Calculated properties

Task: estimate the PBEsol on HSE06 geometries result for lead on the silicon site in alpha-quartz SiO2 (#154) (charge +1, spin 1/2, about C1 symmetry, nucleus: O with 2 Si at 1.59 to 1.64 Å, 2.54 Å from the atom with the most spin) (remark: HSE06, which gave the structure, may spread the hole too far).
Answer: a_iso(¹⁷O) -4.28 MHz, b(¹⁷O) in A∥ = a + 2b -13.8 MHz, ¹⁷O nuclear quadrupole coupling e²Qq/h -4.28 MHz and N↑ − N↓ in the atom's Voronoi cell 0.084 electrons

Task: estimate the r2SCAN on HSE06 geometries result for iron on the aluminum site in alpha-Al2O3 (#167) (charge -1, spin 2, about C1 symmetry, nucleus: O with 3 Al at 1.82 to 1.94 Å and 1 Fe at 1.95 Å, 1.95 Å from the atom with the most spin) (remark: in a test radical the isotropic part was over 25% off the all-electron value).
Answer: a_iso(¹⁷O) -11.5 MHz and b(¹⁷O) in A∥ = a + 2b -1.96 MHz

Q: What does PBEsol on HSE06 geometries give for a complex of interstitial oxygen and interstitial oxygen in baddeleyite-type HfO2 (charge +1, spin 1/2, about C1 symmetry, nucleus: O with 1 O at 1.46 Å and 3 Hf at 2.17 to 2.29 Å, part of the defect, 4.71 Å from the atom with the most spin)?
A: The a_iso(¹⁷O) is 0.08 MHz, the b(¹⁷O) in A∥ = a + 2b is -0.10 MHz, the ¹⁷O nuclear quadrupole coupling e²Qq/h is -16.7 MHz and the N↑ − N↓ in the atom's Voronoi cell is 0.000 electrons.

Task: estimate the r2SCAN on HSE06 geometries result for a vacant titanium site in anatase TiO2 (#141) (charge 0, spin 1, about C1 symmetry, nucleus: O with 2 Ti at 1.80 to 1.82 Å, 3.25 Å from the atom with the most spin) (remark: the state is in doubt; in a test radical the isotropic part was over 25% off the all-electron value).
Answer: a_iso(¹⁷O) -5.13 MHz and b(¹⁷O) in A∥ = a + 2b -1.67 MHz

Task: estimate the DFT-HSE06 result for a complex of a vacant oxygen site and a vacant zirconium site in monoclinic ZrO2 (#14) (charge -1, spin 1/2, on the O site with 3 Zr at a mean 2.09 Å, about C1 symmetry, nucleus: O with 3 Zr at 2.06 to 2.17 Å, 2.6 Å from the atom with the most spin) (remark: this charge is never the stable one).
Answer: a_iso(¹⁷O) -11.5 MHz, b(¹⁷O) in A∥ = a + 2b -7.64 MHz, ¹⁷O nuclear quadrupole coupling e²Qq/h 1.00 MHz, asymmetry parameter η 0.71, N↑ − N↓ in the atom's Voronoi cell 0.042 electrons and PAW-sphere s spin population of the atom 0.002 electrons

Task: estimate the DFT-HSE06 result for a vacancy of In in InGaZnO4 (P2/m) (Ga and Zn ordered in rows, charge 0, spin 1/2, on the In site with 6 O at a mean 2.19 Å, about C1 symmetry, nucleus: O with 1 Ga at 1.87 Å and 2 Zn at 1.95 to 1.97 Å, 3.55 Å from the atom with the most spin) (remark: the state is in doubt).
Answer: a_iso(¹⁷O) -3.43 MHz, b(¹⁷O) in A∥ = a + 2b -2.33 MHz, ¹⁷O nuclear quadrupole coupling e²Qq/h 2.89 MHz, asymmetry parameter η 0.83, N↑ − N↓ in the atom's Voronoi cell 0.012 electrons and PAW-sphere s spin population of the atom 0.001 electrons

Task: estimate the DFT-HSE06 result for a vacancy of In in bixbyite In2O3 (Ia-3) (charge +1, spin 1, on the In site with 6 O at a mean 2.19 Å, about C1 symmetry, nucleus: O with 1 O at 1.31 Å and 1 In at 2.47 Å, 3.66 Å from the atom with the most spin, mean of 2 alike) (remark: a lower, rearranged state exists; the state is in doubt).
Answer: a_iso(¹⁷O) -24.1 MHz, b(¹⁷O) in A∥ = a + 2b -42.0 MHz, N↑ − N↓ in the atom's Voronoi cell 0.479 electrons, PAW-sphere s spin population of the atom 0.009 electrons and p-orbital spin population in the atom's PAW sphere 0.399 electrons

Q: What does DD-PBE0 on HSE06 geometries give for tin on the zinc site in wurtzite ZnO (#186) (charge +1, spin 1/2, about C3v symmetry, nucleus: O with 4 Zn at 1.95 to 1.97 Å, 4.99 Å from the atom with the most spin, mean of 3 alike) (remark: probably depends on the cell's size)?
A: The a_iso(¹⁷O) is -12.3 MHz, the b(¹⁷O) in A∥ = a + 2b is -0.55 MHz, the ¹⁷O nuclear quadrupole coupling e²Qq/h is -0.20 MHz and the N↑ − N↓ in the atom's Voronoi cell is 0.006 electrons.

Q: What does PBEsol on HSE06 geometries give for phosphorus on the oxygen site in monoclinic Ga2O3 (charge +2, spin 1/2, on the O site with 3 Ga at a mean 1.91 Å, about C1 symmetry, nucleus: O with 3 Ga at 1.82 to 1.92 Å, 3.07 Å from the atom with the most spin) (remark: this charge is never the stable one)?
A: The a_iso(¹⁷O) is -11.3 MHz, the b(¹⁷O) in A∥ = a + 2b is -5.72 MHz, the ¹⁷O nuclear quadrupole coupling e²Qq/h is 6.49 MHz and the N↑ − N↓ in the atom's Voronoi cell is 0.036 electrons.

Q: What does DD-PBE0 on HSE06 geometries give for phosphorus on the oxygen site in periclase (MgO) (charge 0, spin 1/2, about D3d symmetry, nucleus: O with 6 Mg at 2.09 to 2.10 Å, 5.95 Å from the atom with the most spin, mean of 6 alike)?
A: The a_iso(¹⁷O) is -0.51 MHz, the b(¹⁷O) in A∥ = a + 2b is -0.28 MHz, the ¹⁷O nuclear quadrupole coupling e²Qq/h is 0.13 MHz and the N↑ − N↓ in the atom's Voronoi cell is 0.001 electrons.